Calculated properties

* CTl4Cl6O (R3m): rev-vdW-DF2 V/N 28 A^3/atom
* PuIr3B2 (P6/mmm), +1.6% biaxial strain in the (0001) plane: MACE-MPA-0 (machine-learned potential) (remark: without LO-TO splitting) maximum zone-center phonon frequency (no LO-TO splitting) 629 cm-1